Computed values

decomposition of surface-bound CH₃CH₂OH to surface-bound CH₂CH₂OH and H on Mo(110) with 10.7 coadsorbed O atoms per nm², cell cross-section 1.12 nm^2; harmonic transition-state theory on rev-vdW-DF2 (remark: this method missed its lab check on clean surfaces' barriers; the layer has a lower arrangement that the search missed; the layer rearranges into a higher form than its reference, and a lower one may exist; any barrier to entering the layer is left out); log10 of the reaction probability per collision from the gas (300 °C, if the layer doesn't block it): -3.0
the reaction N2H4* → 2 NH2* on Rh(111) precovered with 2.5 Me-amd per nm², 1.57 nm² cell, Me-amd: N,N'-dimethylacetamidinate; harmonic transition-state theory on optB88-vdW//rev-vdW-DF2 (remark: the same calculation in rev-vdW-DF2 missed its lab check on clean surfaces' barriers; any barrier to entering the layer is left out); log10 of the reaction probability per collision from the gas (300 °C, if the layer doesn't block it): 0.0
bond-breaking step O₃* → O₂* + oxygen adatom on ruthenium (0001) with a preadsorbed PF₃ density of 2.9 nm⁻², cell cross-section 1.02 nm^2; harmonic transition-state theory on rev-vdW-DF2 (remark: this method missed its lab check on clean surfaces' barriers; no saddle was found on the path); log10 of the reaction probability per collision from the gas (300 °C, if the layer doesn't block it): -0.6
decomposition of surface-bound CH₃OH to surface-bound CH₃O and H on Ir(111) with 9.7 coadsorbed O atoms per nm², cell cross-section 1.03 nm^2; harmonic transition-state theory on rev-vdW-DF2 (remark: this method missed its lab check on clean surfaces' barriers; the barrier may be too high, as the path starts above the reactants' lowest state; the layer rearranges into a higher form than its reference, and a lower one may exist; the search may have missed a lower arrangement of the layer); log10 of the reaction probability per collision from the gas (300 °C, if the layer doesn't block it): -9.9
dissociation of adsorbed SiH₂I₂ into adsorbed SiHI₂ and H on the I-covered, Si-terminated CoSi₂(111) surface (6.3 I nm⁻²), cell cross-section 1.12 nm^2; harmonic transition-state theory on RPBE//rev-vdW-DF2 (remark: the layer has a lower arrangement that the search missed); log10 of the reaction probability per collision from the gas (300 °C, if the layer doesn't block it): -19.3